Calculated properties

CaMnO2 (Pmmn) (at 2 GPa) was studied in DFT-PBEsol, where its average volume per atom equals 11.9 Å^3/atom.